CrHf<sub>2</sub>Pd (Fm-3m, no. 225)
functional: PET-OMat-S (machine-learned potential)
average volume per atom: 17.2 Å³/atom